tetragonal Al5Ru (#140) by HSE03 → N(E) within ~0.4 eV of E_F 0.383 states/eV per atom
orthorhombic GaSe2Y3 (#71), (010) surface plane, film thickness 11.5 Å by HSEsol → theoretical band gap 0.00 eV
Ir (C2/m), neutral N interstitial, 27-atom cell, from the pure elements by DFT-PBEsol → formation energy E_f 3.11 eV
tetragonal CrN5Ti4 (#139), (001) surface plane, film thickness 10.4 Å by DFT-PBEsol (remark: not the ground state) → vacuum work function 3.00 eV